First-principles data

Formula; System; Theory; Remark; Result
4H-SiC:Sb (P63mc, [Sb] = 1.0×10²¹ cm⁻³, 2.08% of Si sites); r2SCAN cell dimensions of the dopant-free crystal, periodic neutral dopants, h site 4-fold coordinated by C, local point group 3m, spin-orbit effects excluded; r²SCAN; "not checked against measurements; another form is close in energy, and other methods may prefer it"; "doping-induced valence band edge shift (aligned at the host cores) -0.041 eV; Bloch spectral weight of the VB edge 99 %; Sb contribution to the valence band maximum 0.7 %; change in CBM energy due to doping, with the host atom cores as reference -0.068 eV; band-unfolding weight of the CBM state 99 %; atom-projected weight of Sb at the conduction band edge E_C 7.6 %"
Zr-substituted SnO₂ (P42/mnm, 3.12% of the Sn sublattice, dopant concentration 8.6×10²⁰ cm⁻³); periodic charge-neutral doping, pristine r2SCAN lattice constants, SOC not included; LAK on r2SCAN geometries; not checked against measurements; "mean energy of the second-lowest Zr d level in the conduction band (above the valence band edge) 5.62 eV; bottom of the second-lowest Zr d level in the conduction band (above the valence band edge) 5.22 eV; top of the second-lowest Zr d level in the conduction band (above the valence band edge) 6.01 eV; filling of the second-lowest Zr d level in the conduction band 0.0 %; share on Zr of the second-lowest Zr d level in the conduction band 66 %"
the gas-phase reaction Si(iPr)(NMe2)3 → SiH(NMe2)3 + propene; -; PBE0-D3(BJ); -; "imaginary frequency of the transition state (absolute value) 592 cm^-1; internuclear distance of the partially broken C-H bond in the activated complex 1.702 Å; internuclear distance of the partially broken Si-C bond in the activated complex 2.301 Å; Si-H distance of the forming bond at the TS 1.598 Å"
α-cristobalite SiO2(101) with 4.9 single silanols per nm²; "C atom (in a molecule with no bond to the surface; bonded to 3 H and O) of intact adsorbed Hf(MeCp)2Me(OMe), coverage 0.61 per nm²"; HSE06 ΔSCF on r2SCAN+rVV10 geometries; its lab check passed, but had no case like this; carbon 1s ionisation energy referred to the adsorbate-free surface's vacuum level after calibration against a single measured line 291.55 eV
gas-phase reaction InMe(OMe)2 → InMe(OMe) + OMe; -; a collision-limit estimate on ωB97M-V//PBE0-D3(BJ); not checked against measurements; "log10(k∞,max/s⁻¹) at 200 °C -14.2; log10(k∞,max/s⁻¹) at 300 °C -8.5; log10(k∞,max/s⁻¹) at 400 °C -4.4"
aqueous conversion of [Ca(C2H3O2)(H2O)6]⁺ (dodecahedral, singlet, ligand bound by 2 carboxyl O) to [Ca(C2H3O2)(H2O)5]⁺ (pentagonal bipyramidal, singlet, ligand bound by 2 carboxyl O); "balanced by liquid water; ligand, in any protonation state: acetate"; PBE0-D3(BJ)/SMD//B3LYP-D4 with no outer waters; not checked against measurements; standard Gibbs free energy change at 25 °C -7.5 kJ/mol
single Mo adatom on the Cu(100) surface alloy with 25 at.% Sb in the outermost layer; -; r2SCAN+rVV10; "not checked against measurements; the search for paths was incomplete; a lower site may have been missed; the adatom is metastable, as it's lower once it enters or rearranges the surface; the added element's arrangement is assumed"; exchange diffusion barrier with a surface atom 0.000 eV
acid dissociation [Zn(C₆H₅N₃)(H₂O)₅]²⁺ ⇌ [Zn(C₆H₄N₃)(H₂O)₅]⁺ + H⁺ in water; ligand, in any protonation state: benzotriazole; PBE0-D3(BJ)/SMD//B3LYP-D4 with 12 explicit outer waters; "the same calculation in ωB97M-V/SMD missed its lab check; the method's mean absolute error on like measurements is 2.2 log units"; acid dissociation constant (pKa) at 25 °C 2.5